rVV10 run on BiPSe2I2 (Pm, no. 6) finished: electron effective mass = 0.21 electron masses
v2-sregTM run on Bi2BeCs4 (R-3m, no. 166) finished: electron effective mass = 0.27 electron masses
DFT (PBEsol) run on SrSnF6 (R-3) finished: electron effective mass = 0.73 electron masses
DFT (r2SCAN) run on AlPO3Se (P1, no. 1) finished: electron effective mass = 0.47 electron masses
r²SCAN+D3(BJ) run on Nb2HfSrO8 (P-3m1, no. 164) finished: electron effective mass = 0.99 electron masses
r²SCAN+D3(BJ) run on Zr2HfS4Se2 (P-3m1, no. 164) finished: electron effective mass = 0.60 electron masses
PBEsol+D3+SOC run on AsSeBr (P3m1) finished: electron effective mass = 0.53 electron masses
LAK run on CsKTeBr4I2 (I-4m2) finished: electron effective mass = 0.35 electron masses